Computed values

| Compound | System | Theory | Remark | Result |
|---|---|---|---|---|
| Ge-on-Ga or Ge-on-In substitutional defect at the interface of In0.5Ga0.5P on (001) GaAs | 1.56×10¹⁴ per cm² | HSE06 hybrid DFT | - | energy for Ga-site substitution in the GaAs interior with respect to the main interfacial site 0.04 eV; relative energy for Ga-site substitution in the fourth GaAs atomic layer (main interface site = 0) 0.01 eV; site energy when replacing gallium in the second atomic layer of GaAs, with the main interface site taken as zero 0.00 eV; energy for In-site substitution in the In0.5Ga0.5P interior with respect to the main interfacial site 0.10 eV |
| Al in place of Ge or Si at the interface of Ge on Si(111) | 1.95×10¹⁴ per cm² | r2SCAN meta-GGA | - | site energy when replacing a host atom in the second germanium atomic layer, with the main interface site taken as zero 0.00 eV; relative energy E_rel on an interior Ge lattice site (main interface site taken as zero) -0.07 eV |
| Ni in place of Ti at the interface of TiSi(101) on Si(001) | 1.69×10¹⁴ per cm² | HSE06 hybrid DFT | another sort of site lies lower; a lone dopant may differ; an idealized interface; the same calculation in r2SCAN failed its lab check | ΔE (main interface site → interfacial interstitial site) -1.74 eV; ΔE vs. main interface site (Ti site, TiSi atomic layer 1) 0.00 eV; site energy when replacing titanium in the second atomic layer of TiSi, with the main interface site taken as zero 0.11 eV; energy for Ti-site substitution in the TiSi interior with respect to the main interfacial site 0.22 eV |
| Au(001) contact on InP(001) with P replaced by O at the interface | 1.43×10¹⁴ per cm² | HSE06 hybrid DFT | an idealized interface; the same calculation in r2SCAN failed its lab check on Si and Ge | energy for P-site substitution in the InP interior with respect to the main interfacial site 0.69 eV; relative energy for P-site substitution in the fourth InP atomic layer (main interface site = 0) 0.47 eV; site energy when replacing phosphorus in the second atomic layer of InP, with the main interface site taken as zero 0.00 eV |
| Bi substituting for Si at the ScSi(010)/Si(001) interface | 1.69×10¹⁴ per cm² | HSE06 hybrid DFT | a lone dopant may differ; an idealized interface; the same calculation in r2SCAN failed its lab check | relative energy E_rel on an interior Si lattice site (main interface site taken as zero) 1.24 eV; energy difference ΔE (substitutional site in the 3rd Si atomic plane minus main interfacial site) 1.25 eV; substitutional impurity energy in the first atomic plane of silicon, referenced to the principal interfacial site 0.00 eV; energy for Si-site substitution in the ScSi interior with respect to the main interfacial site 0.78 eV |
| N in place of Ge or Si at the interface of Si0.5Ge0.5 on Si(001) | 1.69×10¹⁴ per cm² | r2SCAN meta-GGA | another sort of site lies lower; the alloy is an ordered stand-in | interstitial energy in the silicon interior with respect to the main interface site -0.08 eV; relative energy E_rel on an interior Si lattice site (main interface site taken as zero) 0.14 eV; substitutional dopant energy in the sixth silicon atomic layer from the interface, referenced to the primary interface site 0.18 eV; energy difference ΔE (substitutional site in the 3rd Si atomic plane minus main interfacial site) 0.06 eV; substitutional impurity energy in the first atomic plane of silicon, referenced to the principal interfacial site 0.04 eV; ΔE vs. main interface site (Si site, Si0.5Ge0.5 atomic layer 1) 0.00 eV |
| S substituting for Si at the TiSi(101)/Si(001) interface | 1.69×10¹⁴ per cm² | r2SCAN meta-GGA | a nearly equal site gives another shift; a lone dopant may differ; an idealized interface; this method failed its lab check | relative energy E_rel on an interior Si lattice site (main interface site taken as zero) 1.92 eV; energy at the substitutional site in the seventh Si atomic layer relative to the main interface site 1.87 eV; energy difference ΔE (substitutional site in the 3rd Si atomic plane minus main interfacial site) 1.07 eV; substitutional impurity energy in the first atomic plane of silicon, referenced to the principal interfacial site 0.61 eV; ΔE vs. main interface site (Si site, TiSi atomic layer 1) 0.04 eV; site energy when replacing silicon in the second atomic layer of TiSi, with the main interface site taken as zero 0.00 eV |
| substitutional In at the SiO2/Si(111) interface, Si site, abrupt interface model | 1.95×10¹⁴ per cm² | r2SCAN meta-GGA | energies inside the insulator are largely the cost of charging the slab; an idealized interface; this method failed its lab check | relative energy E_rel on an interior Si lattice site (main interface site taken as zero) 0.43 eV; substitutional dopant energy in the sixth silicon atomic layer from the interface, referenced to the primary interface site 0.34 eV; energy difference ΔE (substitutional site in the 3rd Si atomic plane minus main interfacial site) 0.00 eV; site energy when replacing a host atom in the second silicon atomic layer, with the main interface site taken as zero 0.21 eV; substitutional impurity energy in the first atomic plane of silicon, referenced to the principal interfacial site 0.65 eV; energy for Si-site substitution in the SiO2 interior with respect to the main interfacial site 5.97 eV |
| interstitial Cl at the In0.5Ga0.5As/InP(001) interface | 1.43×10¹⁴ per cm² | r2SCAN meta-GGA | a nearly equal site gives another shift | E(interstitial in InP bulk) − E(main interface site) 0.54 eV; ΔE (main interface site → interfacial interstitial site) 0.00 eV; E(interstitial in In0.5Ga0.5As bulk) − E(main interface site) -0.16 eV |
| Au(001) contact on InP(001) with P replaced by Te at the interface | 1.43×10¹⁴ per cm² | HSE06 hybrid DFT | a lone dopant may differ; an idealized interface; the same calculation in r2SCAN failed its lab check on Si and Ge | energy for P-site substitution in the InP interior with respect to the main interfacial site 0.89 eV; relative energy for P-site substitution in the fourth InP atomic layer (main interface site = 0) 0.32 eV; site energy when replacing phosphorus in the second atomic layer of InP, with the main interface site taken as zero 0.00 eV |
| Se substituting for Si at the Er3Si5(11-21)/Si(001) interface | 1.69×10¹⁴ per cm² | r2SCAN meta-GGA | another sort of site lies lower; a lone dopant may differ; an idealized interface; this method failed its lab check | energy of the impurity replacing Si in the third atomic layer of Er3Si5 with respect to the main interface site 0.23 eV; energy for Si-site substitution in the Er3Si5 interior with respect to the main interfacial site 0.00 eV |
| N segregated at the SiO2/Si(001) interface on the Si site, roughened interface model | 1.69×10¹⁴ per cm² | HSE06 hybrid DFT | another sort of site lies lower; energies inside the oxide are probably several eV too high; a lone dopant may differ; an idealized interface; this method failed its lab check | relative energy E_rel on an interior Si lattice site (main interface site taken as zero) 1.82 eV; site energy when replacing a host atom in the second silicon atomic layer, with the main interface site taken as zero 0.00 eV; energy for Si-site substitution in the SiO2 interior with respect to the main interfacial site 13.42 eV |
| lanthanum replacing titanium at the interface of C54 TiSi2(010) on Si(001) | 1.35×10¹⁴ per cm² | r2SCAN meta-GGA | the contact is strongly strained; a lone dopant may differ; an idealized interface; this method failed its lab check | relative energy E_rel on an interior Si lattice site (main interface site taken as zero) 3.70 eV; relative defect energy of X_Ti in the interface, referred to the main interface site 0.91 eV; substitutional impurity energy on the Ti site in the second atomic layer of C54-TiSi2, relative to the main interface site 0.00 eV; substitutional impurity energy on the Ti site in bulk C54-TiSi2, relative to the main interface site 3.24 eV |
| Pt(001)/GaN(0001) interface with Mg on the Ga site | 1.42×10¹⁴ per cm² | HSE06 hybrid DFT | a lone dopant may differ; an idealized interface; the same calculation in r2SCAN failed its lab check on Si and Ge | energy for Ga-site substitution in the GaN interior with respect to the main interfacial site 0.96 eV; energy of the impurity replacing Ga in the third atomic layer of GaN with respect to the main interface site 0.28 eV; ΔE vs. main interface site (Ga site, GaN atomic layer 1) 0.00 eV |
| Se segregated at the SiO2/Si(001) interface on the Si site, roughened interface model | 1.69×10¹⁴ per cm² | HSE06 hybrid DFT | another sort of site lies lower; energies inside the oxide are probably several eV too high; a lone dopant may differ; an idealized interface; this method failed its lab check | relative energy E_rel on an interior Si lattice site (main interface site taken as zero) 1.02 eV; site energy when replacing a host atom in the second silicon atomic layer, with the main interface site taken as zero 0.00 eV; relative defect energy of X_O in the interface, referred to the main interface site -1.32 eV; energy for Si-site substitution in the SiO2 interior with respect to the main interfacial site 7.93 eV |
| As substituting for Si at the NiSi(010)/Si(001) interface | 1.69×10¹⁴ per cm² | r2SCAN meta-GGA | a nearly equal site gives another shift; an idealized interface; this method failed its lab check | energy for Si-site substitution in the NiSi interior with respect to the main interfacial site 0.84 eV |